First-principles data

r2SCAN molecular dynamics predicts that a recoiling Te atom in Sb2Te3 (tetradymite structure, bonded to 3 Sb, 140-atom cell at 0 K, at r2SCAN+rVV10's lattice, kicked about 3° off [11-20], 42° from pointing at a bonded neighbour, on a line that passes 0.2 Å from the Te atom 4.3 Å ahead) (remark: not checked against measurements; the damage lies in a narrow window, as a stronger kick left none) has a threshold displacement energy for any permanent damage of 7.93 eV and a displacement threshold Td for generating any Frenkel pair of 12.5 eV. PBEsol on HSE06 geometries gives interstitial Pt in wurtzite GaN in P63mc (charge +3, spin 1/2, about C1 symmetry, nucleus: Ga with 4 N at 1.89 to 1.99 Å and 1 Ga at 2.73 Å, 3.94 Å from the atom with the most spin) (remark: this charge is never the stable one; the sign means little, as η is near 1) a CQ(⁶⁹Ga) of -29.9 MHz. HSE06 predicts that the (N_O + Nb_Hf) complex in monoclinic HfO2 (charge +1, spin 1/2, on the O site with 3 Hf at a mean 2.08 Å, about C1 symmetry, nucleus: O with 3 Hf at 2.04 to 2.13 Å, 2.79 Å from the atom with the most spin) (remark: this charge is never the stable one; the sign means little, as η is near 1) has an e²qQ/h for ¹⁷O of 0.62 MHz and an EFG asymmetry (Vxx − Vyy)/Vzz of 0.92. PBE0-D3(BJ)//ωB97X-D3(BJ) predicts that the gas-phase dissociation Sc(NH2)(OiPr)2 → Sc(NH2)(OiPr) + OiPr (remark: not checked against measurements) has a BDE(0 K) of 4.88 eV.